Computed values

compound & space group & theory & calculated E$_{g}$ [eV] \\
\hline
BaPtO3 & Cmcm & HSE06 & 2.50 \\